Simulation summary

compound & method & remark & ETS − EIS, with the adsorbed reactant as initial state [eV] \\
\hline
bond scission of adsorbed CH2CH that gives C2H2* and H* on molybdenum (321) & optB88-vdW//rev-vdW-DF2 & the same calculation in rev-vdW-DF2 missed its lab check & 0.25 \\
Ru(PF2)2(PF3)(ads) → Ru(PF2)(PF3)(ads) + PF2(ads) on Ru(0001) & RPBE//rev-vdW-DF2 & a ligand is bound by another atom than usual & 0.59 \\
CHCCH(ads) → CHC(ads) + CH(ads) on Rh(211) & RPBE//rev-vdW-DF2 & DFT didn't follow the whole path & 0.73 \\